DFT results

| crystal | symmetry | system | functional | remark | result |
|---|---|---|---|---|---|
| Mo2Ti3 | R-3m | +1% biaxial strain in the (0001) plane | EAM (force field) | - | energy difference ΔE with respect to the unstrained lattice 3.182 meV atom⁻¹; average of the two in-plane principal stresses (tension taken as positive) 3.023 GPa |
| ordered Sr0.75Ca0.25O | Pm-3m | -0.5% uniaxial strain along [001] | DFT-r2SCAN | - | energy difference ΔE with respect to the unstrained lattice 0.256 meV atom⁻¹; uniaxial stress σ (positive in tension) -0.897 GPa |
| NaCl-type InP | - | -2.25% uniaxial strain along [111], other dimensions held | PET-OMat-S (machine-learned potential) | - | energy difference ΔE with respect to the unstrained lattice 3.340 meV atom⁻¹; uniaxial stress σ (positive in tension) -2.259 GPa |
| ZnAgCaSi2 | I-4m2 | +3% biaxial strain in the (001) plane | HSEsol | doubtful | energy difference ΔE with respect to the unstrained lattice 15.41 meV atom⁻¹ |
| Cd2SrRb2S4 | C2/m | +2% biaxial strain in the (001) plane, other dimensions held | DFT-PBEsol | - | energy difference ΔE with respect to the unstrained lattice 4.810 meV atom⁻¹; average of the two in-plane principal stresses (tension taken as positive) 1.320 GPa |
| Hf2Ge | I4/mcm | +4.5% uniaxial strain along [100], other dimensions held | DFT-HSE06 | - | energy difference ΔE with respect to the unstrained lattice 28.73 meV atom⁻¹; uniaxial stress σ (positive in tension) 10.34 GPa |
| InBa2O3Br | P4/nmm | -2% biaxial strain in the (001) plane | DFT-r2SCAN | - | energy difference ΔE with respect to the unstrained lattice 7.844 meV atom⁻¹; average of the two in-plane principal stresses (tension taken as positive) -3.153 GPa |
| In4As2NP | Cm | +3% uniaxial strain along [001], other dimensions held | DFT-PBEsol | - | energy difference ΔE with respect to the unstrained lattice 6.582 meV atom⁻¹; uniaxial stress σ (positive in tension) 2.905 GPa |
| PbSnCd2Ge2P2As2 | P1 | -0.8% biaxial strain in the (100) plane | DFT-HSE06 | - | energy difference ΔE with respect to the unstrained lattice 0.997 meV atom⁻¹; average of the two in-plane principal stresses (tension taken as positive) -0.839 GPa |
| GaNiTi | P-62m | -0.5% biaxial strain in the (10-10) plane | MACE-MPA-0 (machine-learned potential) | - | energy difference ΔE with respect to the unstrained lattice 0.434 meV atom⁻¹; average of the two in-plane principal stresses (tension taken as positive) -1.010 GPa |
| ordered Mg0.2Zn0.8Se0.6Te0.4 | Cm | -1% biaxial strain in the (001) plane | DFT-PBEsol | - | energy difference ΔE with respect to the unstrained lattice 1.267 meV atom⁻¹; average of the two in-plane principal stresses (tension taken as positive) -0.808 GPa |
| ordered In0.5Al0.5P0.5As0.5 | P3m1 | +3% shear strain between [1-100] and [0001] | DFT-PBEsol | - | energy difference ΔE with respect to the unstrained lattice 1.849 meV atom⁻¹; shear stress 0.821 GPa |
| CsBrF2 | R-3m | -0.75% biaxial strain in the (0001) plane | MS0 | - | energy difference ΔE with respect to the unstrained lattice 0.456 meV atom⁻¹; average of the two in-plane principal stresses (tension taken as positive) -0.199 GPa |
| TaP | I41md | -1.6% uniaxial strain along [110] | DFT-PBEsol | - | energy difference ΔE with respect to the unstrained lattice 5.368 meV atom⁻¹; uniaxial stress σ (positive in tension) -6.982 GPa |
| Pd4Se | P-42_1c | +1.2% uniaxial strain along [001] | PET-OMAD-S (machine-learned potential) | - | energy difference ΔE with respect to the unstrained lattice 0.566 meV atom⁻¹; uniaxial stress σ (positive in tension) 0.954 GPa |
| Zn3S2Te | I-4m2 | +2.4% biaxial strain in the (001) plane | DFT-r2SCAN | - | energy difference ΔE with respect to the unstrained lattice 6.256 meV atom⁻¹; average of the two in-plane principal stresses (tension taken as positive) 1.873 GPa |
| SnNa2TeO6 | R3 | +2% uniaxial strain along [0001] | r²SCAN+D3(BJ)-ATM | - | energy difference ΔE with respect to the unstrained lattice 1.413 meV atom⁻¹; uniaxial stress σ (positive in tension) 1.744 GPa |
| Al2GaIn3N6 | P3m1 | +2.4% biaxial strain in the (0001) plane, other dimensions held | AM05 | - | energy difference ΔE with respect to the unstrained lattice 15.72 meV atom⁻¹; average of the two in-plane principal stresses (tension taken as positive) 7.838 GPa |
| wurtzite GaP | P63mc | -0.75% biaxial strain in the (11-20) plane | DFT-PBEsol | - | energy difference ΔE with respect to the unstrained lattice 1.562 meV atom⁻¹; average of the two in-plane principal stresses (tension taken as positive) -1.416 GPa |
| cubic TiSrO3 | - | +3.38% shear strain between [110] and [001] | SCAN+rVV10 | - | energy difference ΔE with respect to the unstrained lattice 5.317 meV atom⁻¹; shear stress 4.157 GPa |
| Bi4SOSe2Cl4 | Cm | +4.5% uniaxial strain along [001], other dimensions held | PET-OMat-S+D3(BJ) (machine-learned potential) | doubtful: it relaxed to a cell whose proportions differ from the given one's by over 8% | energy difference ΔE with respect to the unstrained lattice 6.712 meV atom⁻¹; uniaxial stress σ (positive in tension) 1.482 GPa |
| ordered Mg0.75Zn0.25O | Pm-3m | -1.5% uniaxial strain along [111] | DFT-PBEsol | - | energy difference ΔE with respect to the unstrained lattice 2.238 meV atom⁻¹; uniaxial stress σ (positive in tension) -4.548 GPa |
| SnAuLa | P6_3mc | +2% biaxial strain in the (0001) plane | PET-OMat-S (machine-learned potential) | - | energy difference ΔE with respect to the unstrained lattice 8.663 meV atom⁻¹; average of the two in-plane principal stresses (tension taken as positive) 2.609 GPa |
| AlSc2N3 | I4/mmm | +1.5% uniaxial strain along [001] | DFT-r2SCAN | - | energy difference ΔE with respect to the unstrained lattice 2.264 meV atom⁻¹; uniaxial stress σ (positive in tension) 4.666 GPa |
| ordered Mg0.25Cd0.25Zn0.5S | P-42m | +2% biaxial strain in the (001) plane, other dimensions held | PBEsol+D3(BJ) | - | energy difference ΔE with respect to the unstrained lattice 7.039 meV atom⁻¹; average of the two in-plane principal stresses (tension taken as positive) 2.812 GPa |
| ZnSiAs2 | R3m | -2% biaxial strain in the (11-20) plane | HSE12 | - | energy difference ΔE with respect to the unstrained lattice 7.546 meV atom⁻¹; average of the two in-plane principal stresses (tension taken as positive) -2.835 GPa |
| perovskite KMgF3 | Pm-3m | +1.12% shear strain between [001] and [110] | PET-MAD-S 1.6 (machine-learned potential) | - | energy difference ΔE with respect to the unstrained lattice 0.253 meV atom⁻¹; shear stress 0.572 GPa |
| PdAuNiSn2 | P3m1 | +0.5% biaxial strain in the (10-10) plane | MACE-MPA-0 (machine-learned potential) | - | energy difference ΔE with respect to the unstrained lattice 0.320 meV atom⁻¹; average of the two in-plane principal stresses (tension taken as positive) 0.549 GPa |
| RuAsP | Pmn21 | +2% biaxial strain in the (001) plane | BEEF-vdW | - | energy difference ΔE with respect to the unstrained lattice 13.64 meV atom⁻¹; average of the two in-plane principal stresses (tension taken as positive) 6.705 GPa |
| PdP2 | C2/c | -0.8% uniaxial strain along [001] | MACE-MPA-0 (machine-learned potential) | - | energy difference ΔE with respect to the unstrained lattice 0.936 meV atom⁻¹; uniaxial stress σ (positive in tension) -2.210 GPa |
| CsH2I | Pmmn | +0.8% biaxial strain in the (001) plane | mBEEF | - | energy difference ΔE with respect to the unstrained lattice 0.101 meV atom⁻¹; average of the two in-plane principal stresses (tension taken as positive) 0.102 GPa |
| TaLaBa2O6 | R-3 | +2.4% uniaxial strain along [1-100], other dimensions held | DFT-PBEsol | doubtful: a reported test of magnetic order or of stability may not show what is said of it | energy difference ΔE with respect to the unstrained lattice 5.383 meV atom⁻¹ |